Computed values

[NiCl₄(H₂O)₂]2- in aqueous media, S = 1 state in an octahedral environment by B3LYP-D4/C-PCM with 12 explicit outer waters (remark: a species may have a lower form) -> mean Ni–Cl bond distance 2.484 angstrom, ⟨r(Ni–OH2)⟩ 2.125 angstrom, number of solute–H···OH₂ hydrogen bonds to the outer waters 4, number of HOH···solute hydrogen bonds from the outer waters 13
rutile germanium dioxide, nitrogen at the oxygen position (NO), charge +2, spin 1/2, about C1 symmetry, nucleus: Ge with 5 O at 1.76 to 2.18 Å and 1 N at 1.86 Å, 1.86 Å from the atom with the most spin by hybrid DFT (HSE06) (remark: this charge is never the stable one) -> N↑ − N↓ in the atom's Voronoi cell -0.007 electrons, Ns↑ − Ns↓ in the atom's PAW sphere -0.005 electrons, p-orbital spin population in the atom's PAW sphere -0.007 electrons, d-orbital spin population in the atom's PAW sphere 0.001 electrons
interstitial O₂ in low-density a-InGaZnO₄ (5.53 g/cm³), void-adjacent site, q = 0 geometry: triplet O₂, no metal bond on one O, d(O–Zn) = 2.38 Å for the other, EF = E_CBM, referenced to gas-phase O₂ by hybrid DFT (HSE06) (remark: a learned potential made the glass; not checked against measurements, and a related check on crystals missed; without dispersion; one site in one model) -> charged-state formation energy (q = 0) 1.07 eV, charged-state formation energy (q = -1) 0.51 eV, charged-state formation energy (q = -2) 0.34 eV
Be-Ti co-doped wurtzite AlN with 8.33% Be and 8.33% Ti on the cation sites, σ = 0, single SQS configuration, Al₄₀Be₄Ti₄N₄₈ by r²SCAN+rVV10 -> effective coordination number of Al 4.0, mean Al bond length 1.886 angstrom, effective coordination number of Be 3.9, mean Be bond length 1.827 angstrom, effective coordination number of Ti 4.0, mean Ti bond length 1.913 angstrom
orthorhombic Hf0.5Zr0.5O2(100) on amorphous Al2O3, O atom (bonded to 2 Al at 1.84 to 1.99 Å, 1 Zr at 2.13 Å and 1 Hf at 2.25 Å; at the interface) in a stack by PBEsol ΔSCF on HSE06 geometries (remark: atoms' shifts narrowly missed their lab check; one small model of the interface; the alloy is an ordered stand-in) -> O 1s core-level shift (CLS) from the average BE inside the orthorhombic Hf₀.₅Zr₀.₅O₂ layer 0.91 eV, initial-state part of the O 1s shift (relative to the mean line inside the orthorhombic Hf0.5Zr0.5O2) 0.38 eV, final-state (screening) part of the O 1s shift (relative to the mean line inside the orthorhombic Hf0.5Zr0.5O2) 0.53 eV
amorphous HfO2 with 6.7 OH per nm², reaction O-H* + Hf(NMe2)4 → O-Hf(NMe2)3* + HNMe2 (Hf(NMe2)4 = tetrakis(dimethylamido)hafnium) at a full inhibitor layer of ethanethiol (bound by EtSH + OH* → C2H5S* + H2O; 3.3 per nm²), less one molecule per cell,, 1.19 nm² cell by HSE06-D3(BJ)//r²SCAN+rVV10 (remark: not checked against measurements; one patch of a glass that a learned potential made) -> reaction energy with the products still adsorbed, referenced to the separated reactants -1.91 eV
bare Cu(111), reaction Ta(NMe2)5 → C10H29N5Ta* + H* (by C-H scission; Ta(NMe2)5 = pentakis(dimethylamido)tantalum) at a full inhibitor layer of acetic acid (bound by AcOH → C2H3O2* + ½ H2; 6.7 per nm²), less one molecule per cell,, 1.48 nm² cell by optB88-vdW//r²SCAN+rVV10 (remark: not checked against measurements; the inhibitors move aside, over an unknown barrier) -> saddle-point energy relative to the isolated reactants 0.88 eV, barrier height measured from the adsorbed state 1.93 eV, increase in TS energy caused by the inhibitor, relative to the uninhibited surface, each at its best site 1.47 eV, reaction energy with the products still adsorbed, referenced to the separated reactants -0.61 eV
amorphous SiO2 with 2.1 OSiMe3 and 2.1 OH per nm², etch step (*O)3Si(OH) + HF(g) → (*O)2SiF(OH) + *OH (HF breaking the Si-O back bond), at the Si that starts bonded to O at 1.60, O at 1.61, O at 1.62 and O at 1.65 Å, whose 1.60 Å bond breaks, 1.45 nm² cell by transition-state theory on r²SCAN+rVV10 (remark: this method missed its lab check on barriers; one patch of a glass that a learned potential made; one site of one small amorphous model) -> log base 10 of the number of barrier crossings per second per open site from the gas at 25 °C and 1 Torr -13.9, log base 10 of the number of barrier crossings per second per open site from the gas at 250 °C and 1 Torr -7.1, log base 10 of the number of barrier crossings per second per open site from the gas at 600 °C and 1 Torr -3.5, base-10 logarithm of the first-order rate constant in s⁻¹ for reaction of the adsorbed reactant at 25 °C -11.0, base-10 logarithm of the first-order rate constant in s⁻¹ for reaction of the adsorbed reactant at 250 °C -1.0, base-10 logarithm of the first-order rate constant in s⁻¹ for reaction of the adsorbed reactant at 600 °C 4.2
zinc-blende AlAs in F-43m, Si on Al's site next to interstitial H, in its lowest form at each charge by hybrid DFT (HSE06) (remark: the pair may not be bound; not checked against measurements) -> thermodynamic transition level ε(+2/0) relative to the valence band maximum at a hydrostatic volumetric strain of -1.5% 0.494 eV, thermodynamic transition level ε(+2/0) relative to the valence band maximum at a hydrostatic volumetric strain of +1.5% 0.563 eV, ε(+2/0) − E_VBM at -2% (001) biaxial strain, lowest-energy orientation 0.421 eV, ε(+2/0) − E_VBM at +2% (001) biaxial strain, lowest-energy orientation 0.469 eV, (+2/0) charge transition level above the VBM at -1% strain under uniaxial stress along [110], most favorable defect orientation 0.462 eV, (+2/0) charge transition level above the VBM at +1% strain under uniaxial stress along [110], most favorable defect orientation 0.522 eV
gas-phase reaction GeH2Br2 → GeH2Br + Br by a collision-limit estimate on ωB97M(2)//PBE0-D3(BJ) (remark: not checked against measurements) -> log10 of the upper limit to the high-pressure-limit rate constant (s⁻¹) at 200 °C -20.2, log10 of the upper limit to the high-pressure-limit rate constant (s⁻¹) at 300 °C -13.8, log10 of the upper limit to the high-pressure-limit rate constant (s⁻¹) at 400 °C -9.2
gaseous ZrCl3(iPr-amd), iPr-amd: N,N'-diisopropylacetamidinato by PBE0-D3(BJ) -> shortest centre–ligand Zr–Cl bond length 2.339 angstrom, longest Zr-Cl bond length, centre to ligand 2.379 angstrom, shortest centre–ligand Zr–N bond length 2.177 angstrom, longest Zr-N bond length, centre to ligand 2.193 angstrom, central Zr atomic charge from intrinsic atomic orbitals 1.36 e, central-atom Zr charge from Bader charge analysis 2.45 e
clean (100) surface of germanium with p(2×2) ordering of buckled dimers, C atom (in CH3; bonded to 3 H, and to Ge of the surface) of reacted InMe3 (split into C2H6In (on Ge) and CH3 (on Ge)), coverage 0.78 × 10¹⁴ cm⁻² by HSE06 ΔSCF on r²SCAN+rVV10 geometries (remark: not checked against measurements; other products may be lower) -> C 1s core-electron binding energy shift (ΔCEBE) from C attached to 3 H and one In in gaseous Me3In -0.82 eV
wurtzite AlN with In on 33.3% of the cation sites, (0001) film at +1% biaxial strain, one quasi-random Al32In16N48 cell, single domain by DFT (LDA) (remark: not checked against measurements) -> elastic constant C11 310 GPa, elastic constant C12 120 GPa, elastic constant C13 105 GPa, elastic constant C33 309 GPa, elastic constant C44 88 GPa
gas-phase reaction Zn(OiPr)2 + H2S → Zn(OiPr)(SH) + iPrOH by r²SCAN-D4//PBE0-D3(BJ) (remark: not checked against measurements) -> ΔH_rxn at 298 K -52.5 kJ/mol
amorphous Al₂O₃ film surface with an areal OH density of 7.2/nm², reaction O-[C4H12NSi]* + MoOCl4 → O-MoCl4(O[C4H12NSi])* at a full inhibitor layer of bis(dimethylamino)dimethylsilane (bound by SiMe2(NMe2)2 + H* → SiC4H12N* + C2H7N; 1.8 per nm²), cell footprint 1.11 nm² by optB88-vdW//r²SCAN+rVV10 (remark: not checked against measurements; one patch of a glass that a learned potential made; the slab has a lower form) -> reaction energy with the products still adsorbed, referenced to the separated reactants -0.96 eV
an antiparallel bilayer of ZrSe2 in AbC AcB stacking, sites lettered from the bottom, anions in capitals by HSE06 on r²SCAN+rVV10 geometries (remark: not checked against measurements) -> vacuum-aligned VBM at Γ (upper-side vacuum) -6.124 eV, layer 1 character of the valence-band maximum (bottom layer = 1) 74 %, layer 2 character of the valence-band maximum (bottom layer = 1) 26 %, E_CBM at M w.r.t. the vacuum above the top surface -4.998 eV, projected weight of the lowest-energy conduction band state on layer 1 from the bottom 2 %, projected weight of the lowest-energy conduction band state on layer 2 from the bottom 98 %
gas-phase reaction ZnEtCl → ZnHCl + C2H4 by r²SCAN-D4//PBE0-D3(BJ) (remark: not checked against measurements) -> ΔH_rxn at 298 K 112.8 kJ/mol
wurtzite ZnO in P63mc, Sb on Zn's site, charge +3, no free-carrier scattering, 1e20 defects/cm³ by r²SCAN + T-matrix and Boltzmann transport (remark: this method missed its lab check on dopants that give free carriers; the defect's scattering is probably a little low; the change in the bonds probably reaches beyond the atoms calculated; the longest shear waves are probably too slow) -> avg. phonon-defect scattering rate (ΔIFC only, f = 0.5 THz) 0.53 ns⁻¹, avg. phonon-defect scattering rate (ΔIFC only, f = 1 THz) 6.6 ns⁻¹
a-SiN:H ([H] = 20 at.%, cell composition Si₄₄N₆₂H₂₆), reaction Si-N + H2O → Si-OH + H-N of one molecule with one Si-N bond, 3 typical bonds, averaged by r²SCAN+rVV10 (remark: this method missed its lab check on reaction energies; the glass is a bond-switching model; many such bonds gave no path; at some sites the attacked bond doesn't fully break; at some sites it includes a lasting rearrangement of the glass) -> ΔEr with respect to the isolated gas molecule and the empty glass host (exothermic if < 0) 1.20 eV
diamond cubic Si in Fd-3m, C on Si's site next to Sn on Si's site, in its lowest form at each charge by DFT (r2SCAN) -> V_rel (q = 0) -12.2 Å³, strain derivative of the formation energy in charge state 0 under tensile biaxial strain in the (001) plane 93 meV/%, rate of change of the formation energy with uniaxial-stress tensile strain along [110], q = 0, lowest value over orientations 37 meV/%, highest slope of formation energy vs. tensile strain among defect orientations, uniaxial stress along [110], charge 0 51 meV/%
Al interstitial in a-Y₂Si₂O₇, in charge state +3, EF = (E_VBM + E_CBM)/2, averaged over the most favourable site per cell by DD-PBE0 on r²SCAN geometries (remark: not checked against measurements; a learned potential made the glass) -> solution energy relative to a free Al atom -7.77 eV
amorphous In-Ga-Zn oxide (In:Ga:Zn = 3:1:2), O atom (bonded to 2 In and 2 Zn at 1.98 to 2.27 Å), defect-free, quenched sample 1 by DFT (r2SCAN) (remark: such values missed their lab check; a learned potential made the glass) -> ¹⁷O quadrupole coupling constant (C_Q) 2.95 MHz, EFG asymmetry parameter η 0.74
rhodium (Rh) in No. 225, phosphorus interstitial (Pᵢ) by RPBE (remark: not checked against measurements) -> site energy of P relative to its most favourable site, E_f − E_f,min 0.72 eV
V_O containing one H in amorphous In_1Ga_3Zn_2O_x, site average by DD-PBE0 (remark: a learned potential made the glass; not checked against measurements) -> ΔE per H for filling the vacancy from H₂(g), q = 0 (empty) → +1 (filled), EF = E_CBM (negative = favorable) 0.46 eV, ΔE per H for filling the vacancy from H₂(g), q = +2 (empty) → +1 (filled), EF = E_CBM (negative = favorable) -1.26 eV
O₂_i molecule in a-In-Ga-Zn-O at an In:Ga:Zn atomic ratio of 1:3:6, site beside a cavity, triplet O₂ when q = 0, no metal–O bond at either end by HISS (remark: a learned potential made the glass; not checked against measurements, and a related check on crystals missed; one site in one model) -> charge-state transition level (−2/0) under the CBM 1.04 eV, charge-state transition level (−1/0) under the CBM 1.11 eV, charge-state transition level (−2/−1) under the CBM 0.97 eV
aqueous cleavage of the Zn-O bond of Zn(OH)(H2O)2-OZn(OH)(H2O)2 (a cluster model of an oxide of In, Ga, Zn or Sn, such as IGZO or ITO) by NH2OH (by its O), 1 M etchant, 3 more waters treated explicitly, bond from the metal to the incoming group forms first by ωB97M-V/SMD//B3LYP-D4 (remark: this method missed its lab check; the change with temperature is unreliable; the metal has fewer neighbors than in many solids, so may react far more easily than its film; the metal may hold too few waters; ωB97M-V's barriers on metals are below measured ones; forms with a further bridge, which can be much lower, were left out) -> Gibbs energy of activation at 80 °C taken as the largest increase from the reactants or any preceding minimum on or off the reaction path 42.7 kJ/mol, log10 of the reaction rate per bond in 1/s from the Eyring equation at 80 °C with 1 M etchant 6.6
ruthenium (Ru) in No. 194, Sn solute atom at the (0001) surface, unreconstructed vicinal (011̄9) surface, alternating A and B steps, mean terrace width 10.5 Å, Sn substituting for a surface Ru atom at the foot of the close-packed B step (triangular microfacet), one Sn per 8.1 Å of step length by DFT-PBEsol (remark: converged only to about 0.04 eV) -> WF shift vs. the pristine surface -0.01 eV
β-Si3N4(0001) with 6.0 Cl and 6.0 NH per nm², reaction Cl* + aniline → NHPh* + HCl, 1.50 nm² cell, gas at 10 Pa by transition-state theory on rev-vdW-DF2//r²SCAN+rVV10 (remark: this method missed its lab check on sticking probabilities) -> kB T² d ln k/dT for the reaction from the adsorbed state at 250 °C 1.67 eV, log10 of the first-order rate constant for reaction of the adsorbed species, in s⁻¹, at 250 °C -5.5, log10 of the backward rate constant (s⁻¹) at 250 °C -1.8, log10 of the reactive uptake coefficient at 250 °C -19.4
gas-phase oxidative addition Pt(CH3)2(cod) + Si2H6 → Pt(SiH3)2(CH3)2(cod), cod: 1,5-cyclooctadiene by transition-state theory with Eckart tunneling on PBE0-D3(BJ)//ωB97X-D3(BJ) (remark: the same calculation in ωB97M-V missed its lab check on rates; may be far slower at low pressure) -> log10(k∞/cm³ molecule⁻¹ s⁻¹) at 100 °C -25.7, log10(k∞/cm³ molecule⁻¹ s⁻¹) at 200 °C -23.6, log10(k∞/cm³ molecule⁻¹ s⁻¹) at 300 °C -22.2, log10(k∞/cm³ molecule⁻¹ s⁻¹) at 400 °C -21.2
copper dialuminide (CuAl₂) in No. 140, pair of O atoms occupying interstitial sites, θ-phase supercell with 96 lattice sites by PBEsol on rescaled r²SCAN geometries (remark: not checked against measurements; only an order of magnitude, with no vibrational entropy) -> common logarithm of the equilibrium pair formation constant at 100 °C (pairs over the product of unbound solutes, each normalised per host atom, at infinite dilution) 5.8, common logarithm of the equilibrium pair formation constant at 400 °C (pairs over the product of unbound solutes, each normalised per host atom, at infinite dilution) 3.4
substrate-free brookite-type TiO₂ film ((100) orientation, 6 cation layers), indexed with a = 9.2 Å, b = 5.4 Å, c = 5.1 Å, no adsorbates by HSE06 on r²SCAN+rVV10 geometries (remark: not checked against measurements; these methods wrongly put other TiO2 phases below rutile) -> E − E_bulk(rutile, P42/mnm) 243.5 meV per cation, bulk energy difference ΔE (parent crystal minus P42/mnm rutile) -41.7 meV per cation
gas-phase dissociative ionization e⁻ + PhSH → Ph⁺ + SH + 2 e⁻, parent molecule: benzenethiol by B2GP-PLYP-D3(BJ)//ωB97X-D3(BJ) (remark: not checked against measurements) -> reaction threshold energy from thermochemistry at 0 K 11.87 eV